Simulation summary

r2SCAN+rVV10 predicts that a 2D slab of trigonal HfMo2O8 (space group P-3m1, trigonal) (number of layers: 2) has a direction-averaged hole mass mh (harmonic mean) of 4.766 mₑ.